DFT results

Q: What does r²SCAN give for ordered Ba0.8Sr0.2Te (R-3m, #166)?
A: The length of lattice vector a is 4.943 Å and the cell length c is 60.59 Å.

Q: What does r²SCAN give for the neutral Cu_Co defect in Y5Co2Cu (Fmmm, #69) (supercell size: 32 atoms)?
A: The maximum host-atom displacement is 0.119 Å.

Task: estimate the HSE result for the (010) face of Ga4N2PAs (Cm, #8) (7.1 Å thick) (remark: doubtful: it includes the strain energy of another functional's geometry).
Answer: E_surf 0.15 J/m2

Task: estimate the HISS result for a (10-10) thin film of Nb2IrAl3 (≈9-Å-thick layer with the outermost Al substituted by Co, indices in the ordered crystal's lattice basis).
Answer: electronic DOS in a window of about ±0.2 eV centered on the Fermi energy 0.272 states/eV per atom, spin polarization near the Fermi level -4.14 % and maximum atom-resolved spin moment 2.335 μB